- InPt2Y(010) surface (space group P21/m), slab thickness = 8.7 Å: DFT (PBEsol) average DOS within approximately ±0.2 eV of the Fermi level 0.456 states/eV per atom
- CoZrGe(001) surface (space group P4/nmm), slab thickness = 19.2 Å: DFT-LDA average DOS within approximately ±0.2 eV of the Fermi level 0.841 states/eV per atom
- RhRu4Ti5 (space group P4/mmm): optB88-vdW average DOS within approximately ±0.2 eV of the Fermi level 0.423 states/eV per atom
- Ni2CoMo2Si4(10-10) surface (space group P-3m1), slab thickness = 6.5 Å: DFT (PBEsol) average DOS within approximately ±0.2 eV of the Fermi level 0.678 states/eV per atom
- Au3Zr2Mg, film with its surfaces parallel to the (101) planes, approximately 12 Å in thickness, {301}-oriented with respect to the parent tetragonal axes: HSE06 hybrid DFT average DOS within approximately ±0.2 eV of the Fermi level 0.634 states/eV per atom
- HgP2(11-20) surface (space group P63/mmc), slab thickness = 8.2 Å: r2SCAN meta-GGA (remark: doubtful) average DOS within approximately ±0.2 eV of the Fermi level 0.225 states/eV per atom
- Al5CuRu4, film with its surfaces parallel to the (110) planes, thickness ≈ 9 Å, indexed as {310} in the underlying cubic cell, Ni substituted for the outermost Ru: HSE12s average DOS within approximately ±0.2 eV of the Fermi level 0.290 states/eV per atom
- Cu8Cr(001) surface (space group I4/mmm), slab thickness = 5.4 Å: HSEsol (remark: doubtful) average DOS within approximately ±0.2 eV of the Fermi level 0.284 states/eV per atom
- Y2PdGa2 (space group C2/m), (010) surface, 4.3 Å film: DFT (PBEsol) average DOS within approximately ±0.2 eV of the Fermi level 0.874 states/eV per atom
- Hf2Ru (space group P4/mmm): HSEsol average DOS within approximately ±0.2 eV of the Fermi level 0.545 states/eV per atom
- Ni5Cr(10-10) surface (space group P-62m), slab thickness = 7.4 Å: HSE06 hybrid DFT average DOS within approximately ±0.2 eV of the Fermi level 0.206 states/eV per atom, electron spin polarization in an energy window around E_F -12.22 %, largest atomic spin magnetic moment 3.131 Bohr magnetons
- ordered Zr0.2Ti0.8(110) surface (space group I4/m), slab thickness = 13.9 Å: MS-B86bl average DOS within approximately ±0.2 eV of the Fermi level 1.446 states/eV per atom
- Ga6Sr(101) surface (space group P4/nbm), slab thickness = 11.9 Å: DFT (PBEsol) average DOS within approximately ±0.2 eV of the Fermi level 0.340 states/eV per atom
- Sb3Se4 (space group R-3m), 2D sheet, 2L: MS0 average DOS within approximately ±0.2 eV of the Fermi level 0.380 states/eV per atom
- Ru2Ta(001) surface (space group I41/amd), slab thickness = 6.0 Å: HSE06 hybrid DFT average DOS within approximately ±0.2 eV of the Fermi level 0.714 states/eV per atom
- IrHgCl6 (space group C2): r2SCAN+D3(BJ) average DOS within approximately ±0.2 eV of the Fermi level 0.583 states/eV per atom, electron spin polarization in an energy window around E_F -75.60 %, largest atomic spin magnetic moment 0.549 Bohr magnetons